Task: estimate the optB86b-vdW result for single-layer HfS$_2$ stacked on polar single-layer Ga$_2$S$_3$ with the α-In$_2$Se$_3$ structure (1×1 on 1×1 cells, the polar layer strained to fit, the polar layer's dipole away from HfS2, which lies on its sixfold side) (remark: not checked against measurements).
Answer: interlayer binding energy 21.43 meV/Å², interlayer spacing between the facing atomic planes 2.980 Å and electrostatic potential step (vacuum above minus below) -1.396 V

Task: estimate the r2SCAN result for the γ-line for a rigid shift of 1/6[11$\bar{2}$] on the (111) plane of carborundum (F$\bar{4}$3m, no. 216) (in the glide set, under 3% compressive strain along the plane's normal, counting the work against that constant stress).
Answer: slip vector length 1.778 Å

Task: estimate the RPBE result for aluminum at the coincidence-lattice interface of iridium (111) with the titanium-terminated (111) face of TiN (one solute atom per 1.02 nm², matched at 16:13 surface cells, rotated by 13.9°, TiN strained by 0.8% and 0.8%) (remark: the same calculation in r2SCAN missed its lab check; an idealized interface, with no sites tried inside the TiN; the conductor would break within itself first).
Answer: Rice-Wang change in the work of separation per solute atom (negative if embrittling) (solute on the Ir fracture surface) -0.40 eV

Q: What does optB88-vdW//rev-vdW-DF2 give for the decomposition of adsorbed CNH to adsorbed NH and adsorbed atomic carbon over the Mo/N-terminated (001) surface of β-Mo$_2$N (remark: not checked against measurements; the program warned about an electronic state)?
A: The reaction energy (each species adsorbed separately) is -1.17 eV.

Q: What does LAK on r²SCAN geometries give for an In atom (bonded to 6 O; 3.92 Å from the defect) at interstitial H (charge +1; as a hydroxyl; nearest metals Zn at 2.2 Å, Zn at 2.3 Å, In at 2.7 Å, In at 2.7 Å and In at 2.8 Å) in amorphous oxide with a metal composition of In:Ga:Zn = 4:1:1 (remark: such values missed their lab check, which had only other elements; a learned potential made the glass; includes a lasting rearrangement of the glass; the sign means little, as η is near 1)?
A: The quadrupole coupling C_Q of ¹¹⁵In is 168 MHz.

Task: estimate the B3LYP-D4/C-PCM result for the second transition state in the aqueous cleavage of the Si-Si bond of Si(SiH3)(CH3)(OH)-SiH3 (a cluster model of silicon with carbon) by HF (3 further explicit waters, etchant at 1 mol/L, associative path; at this point: Si-Si breaks and 2 H transfers).
Answer: Si-Si distance (bond to the leaving group) 3.334 Å and magnitude of the imaginary frequency 88 cm-1

Q: What does B2GP-PLYP-D3(BJ)//ωB97X-D3(BJ) give for the gas-phase dissociative ionization e⁻ + Ru(CO)4(NCMe) → Ru(CO)4⁺ + MeCN + 2 e⁻ (NCMe: acetonitrile) (remark: not checked against measurements)?
A: The thermochemical threshold energy at 0 K is 8.72 eV.

Q: What does rev-vdW-DF2 give for I in place of one N atom 4.3 Å below the TiN(100) surface (remark: this method missed its lab check on pure metals; run without spin, though it may be magnetic)?
A: The substitution energy (I taken from gaseous HI minus ½ H2, N returned to gaseous NH3 minus 3/2 H2) is 10.40 eV.

Task: estimate the r²SCAN-D4//ωB97X-D3(BJ) result for the electron-attachment-induced cleavage of vapor-phase ZnFBr into neutral ZnF and the atomic bromine anion (remark: not checked against measurements).
Answer: thermochemical threshold energy at 0 K 0.52 eV

Task: estimate the transition-state theory on r²SCAN+rVV10 result for MoO2Cl2 adsorbed on a full inhibitor layer of acetic acid (bound by AcOH + OH* → C2H3O2* + H2O; 5.7 per nm²) on (0001) surface of wurtzite CoO bearing 5.7 bridging OH groups per square nanometre, representing cobalt native oxide (1.40 nm² cell, gas at 10 Pa) (remark: not checked against measurements; its electronic state is in doubt; with estimated vibrations).
Answer: log10 of the equilibrium fractional coverage by the intact molecule, ignoring reactions (400 °C) -10.7

Task: estimate the harmonic transition-state theory on r²SCAN+rVV10//rev-vdW-DF2 result for the reaction SiI* + H* → HI* + Si* on Si-terminated IrSi(011) (axes b < a < c) (remark: the same calculation in rev-vdW-DF2 missed its lab check on barriers; an adsorbate has partly split; no saddle, and the path may rise further).
Answer: log10 of the forward rate constant in s⁻¹ (200 °C, per site at unit coverages) -1.1, log10 of the forward rate constant in s⁻¹ (300 °C, per site at unit coverages) 1.6 and log10 of the forward rate constant in s⁻¹ (400 °C, per site at unit coverages) 3.5

Q: What does HISS give for a pair made of the F interstitial and the H interstitial ($\mathrm{F_{i}}$–$\mathrm{H_{i}}$) in m-hafnium dioxide (net spin 1 μB at charge -1 and 0 μB at charge -2, in a metastable form at charge -1) (remark: one charge is never the lowest (negative U); the pair isn't bound at some charges; this method missed its lab check)?
A: The transition level above valence band (-1/-2) is 3.36 eV and the transition level below conduction band (-1/-2) is 3.21 eV.

Q: What does rev-vdW-DF2 on r²SCAN+rVV10 geometries give for one Kr atom in methylated silica glass (SiCOH) with three Si atoms per methyl group (simulation cell Si$_{30}$C$_{10}$O$_{55}$H$_{30}$) (at one cell's bottleneck, centred 1.23 Å from the nearest atom of the undisturbed glass, closest contact Kr to H 2.73 Å) (remark: not checked against measurements; the glass is a bond-switching model)?
A: The barrier to permeation (highest point of the easiest path through the glass, relative to the free gas) is 0.72 eV and the barrier to diffusion (highest point of the easiest path through the glass, relative to the lowest site) is 1.01 eV.

Task: estimate the r2SCAN result for an O atom (bonded to 1 Ga and 2 Zn; 3.88 Å from the defect) at an O vacancy holding one H (charge +1; as H on metal; the missing O was bonded to 2 In and 1 Ga; nearest metals Ga at 1.8 Å, In at 2.3 Å, In at 2.7 Å, Zn at 3.2 Å and In at 3.5 Å) in amorphous InGaZnO$_4$ with a low mass density of 4.75 g cm⁻³ (remark: not checked against measurements; a learned potential made the glass; without the cell's charged background, about 0.2 eV higher per unit of positive charge; with the core hole its sign may differ).
Answer: initial-state O 1s binding-energy shift (relative to its element's mean in the defect-free film) 0.41 eV and initial-state O 1s binding-energy shift (relative to the same atom without the defect) 0.06 eV

Q: What does HSE06 on r²SCAN geometries give for an O atom (bonded to 2 In, 1 Ga and 1 Zn; to 1 In, 1 Ga and 1 Zn without the defect; 3.11 Å from the defect) at interstitial H (charge -1; as a hydroxyl; nearest metals Zn at 2.3 Å, Ga at 2.4 Å, Zn at 2.9 Å, In at 2.9 Å and Ga at 3.0 Å) in amorphous oxide with a metal composition of In:Ga:Zn = 1:2:1 (remark: such values missed their lab check; a learned potential made the glass; metals trap two of the electrons, and in HSE06 such forms are almost never as stable as charge +1; includes a lasting rearrangement of the glass)?
A: The quadrupole coupling C_Q of ¹⁷O is 4.23 MHz.

Task: estimate the HSE06 result for the Ti interstitial ($\mathrm{Ti_{i}}$) in diamond cubic elemental silicon (charge +1, spin 3/2, about Td symmetry, nucleus: Si with 4 Si at 2.33 to 2.42 Å and 1 Ti at 2.47 Å, 2.47 Å from the atom with the most spin, mean of 4 alike) (remark: the isotropic part lacks core polarization).
Answer: isotropic ²⁹Si hyperfine coupling a 9.54 MHz and axial ²⁹Si hyperfine coupling b (A∥ = a + 2b) -1.00 MHz